Task: estimate the r²SCAN result for diffusion of the pair of substitutional B and a vacancy on Si sites along the (113) twin boundary in C54 TiSi2 (a, b, c in order of increasing length) (remark: not checked against measurements).
Answer: migration energy barrier in the [1-10] direction 1.51 eV, migration barrier in the plane, perpendicular to [1-10] 1.51 eV, minimum migration barrier over directions, relative to the bulk value 0.54 eV and migration barrier in the easiest direction minus the bulk's, plus the segregation energy -2.39 eV

Q: What does GGA-PBEsol give for interstitial tungsten diffusion in rutile germanium oxide (path: the lowest for long-range travel along one line, charge +3) (remark: not checked against measurements)?
A: The migration energy is 2.41 eV.

Q: What does optB86b-vdW on r²SCAN geometries give for vacancy-mediated scandium diffusion in Mo3Al (Pm-3n) (substitutional on the Mo site, paired with V_Mo) (remark: not checked against measurements; an upper bound; activation energies built on it missed their lab check)?
A: The diffusion barrier along [010] is 3.77 eV, the upper bound on the barrier to 3D long-range migration, E_m is 3.90 eV and the E_saddle,max (solute hops) − E_min (solute–vacancy pair) is 2.68 eV.

Task: estimate the HSE result for interstitial chlorine diffusion in zincblende zinc(II) sulfide (F-43m) (path: the lowest for long-range travel, charge +1) (remark: not checked against measurements).
Answer: migration energy 0.74 eV